Simulation summary

According to DFT (r2SCAN), phosphorus dissolved at low concentration in orthorhombic copper germanide (remark: it replaces Ge; with a chemical potential of 0.0 eV for the replaced atom) has a heat of solution ΔH<sub>sol</sub> from the pure element of 0.10 eV. According to DFT (r2SCAN), aluminum dissolved at low concentration in GaTa<sub>3</sub>C<sub>2</sub> (P6<sub>3</sub>/mmc) (remark: it replaces Ga; with a chemical potential of -0.29 eV for the replaced atom) has a heat of solution ΔH<sub>sol</sub> from the pure element of -0.34 eV. According to DFT (r2SCAN), a dilute V solute in TaGe2 (P6222) (remark: it replaces Ta; with a chemical potential of -0.67 eV for the replaced atom) has a heat of solution ΔH<sub>sol</sub> from the pure element of -0.35 eV. According to DFT (r2SCAN), aluminum dissolved at low concentration in Hf<sub>5</sub>Te<sub>4</sub> (I4/m) (remark: it replaces Te; with a chemical potential of -1.36 eV for the replaced atom) has a heat of solution ΔH<sub>sol</sub> from the pure element of 0.78 eV. At the DFT (r2SCAN) level, germanium dissolved at low concentration in rutile-type iridium dioxide (remark: it replaces Ir; with a chemical potential of -0.65 eV for the replaced atom) shows a heat of solution ΔH<sub>sol</sub> from the pure element of -2.80 eV. According to DFT (r2SCAN), a dilute Co solute in η-AuSn4 (Ccce) (remark: it replaces Au; with a chemical potential of -0.29 eV for the replaced atom) has a heat of solution ΔH<sub>sol</sub> from the pure element of 0.00 eV. According to DFT (r2SCAN), zinc dissolved at low concentration in L12 Pt<sub>3</sub>Ni (remark: it replaces Ni; with a chemical potential of -0.31 eV for the replaced atom) has a heat of solution ΔH<sub>sol</sub> from the pure element of -1.44 eV. At the DFT (r2SCAN) level, silicon dissolved at low concentration in VTi<sub>7</sub>N<sub>8</sub> (Fm-3m) (remark: it replaces Ti; with a chemical potential of -2.86 eV for the replaced atom) shows a heat of solution ΔH<sub>sol</sub> from the pure element of 0.82 eV. According to DFT (r2SCAN), silver dissolved at low concentration in D019 Co<sub>3</sub>W (P6<sub>3</sub>/mmc) (remark: it replaces Co; with a chemical potential of 0.0 eV for the replaced atom) has a heat of solution ΔH<sub>sol</sub> from the pure element of 1.96 eV. At the DFT (r2SCAN) level, aluminum dissolved at low concentration in Au<sub>2</sub>Ag (Immm) (remark: it replaces Ag; with a chemical potential of -0.12 eV for the replaced atom) shows a heat of solution ΔH<sub>sol</sub> from the pure element of -0.59 eV. According to r2SCAN+rVV10, selenium dissolved at low concentration in ZnCu<sub>2</sub>GeTe<sub>4</sub> (I-42m) (remark: it replaces Te; with a chemical potential of -0.14 eV for the replaced atom) has a heat of solution ΔH<sub>sol</sub> from the pure element of -0.44 eV. At the DFT (r2SCAN) level, cobalt dissolved at low concentration in Ni<sub>3</sub>Ca<sub>4</sub>C<sub>5</sub> (C2/m) (remark: it replaces Ni; with a chemical potential of -0.28 eV for the replaced atom) shows a heat of solution ΔH<sub>sol</sub> from the pure element of 0.13 eV. At the DFT (r2SCAN) level, strontium dissolved at low concentration in C54-titanium disilicide (remark: it replaces Ti; with a chemical potential of -1.59 eV for the replaced atom) shows a heat of solution ΔH<sub>sol</sub> from the pure element of 4.21 eV. At the DFT (r2SCAN) level, barium dissolved at low concentration in NiAs-type rhodium monotelluride (remark: it replaces Te; with a chemical potential of -0.73 eV for the replaced atom) shows a heat of solution ΔH<sub>sol</sub> from the pure element of -0.58 eV. According to DFT (r2SCAN), silicon dissolved at low concentration in zeta-dimanganese nitride (remark: it replaces Mn; with a chemical potential of -0.04 eV for the replaced atom) has a heat of solution ΔH<sub>sol</sub> from the pure element of 0.97 eV. According to r2SCAN+rVV10, iron dissolved at low concentration in Bi<sub>5</sub>TiLa<sub>3</sub> (P6<sub>3</sub>/mcm) (remark: it replaces Ti; with a chemical potential of -0.76 eV for the replaced atom) has a heat of solution ΔH<sub>sol</sub> from the pure element of 1.22 eV.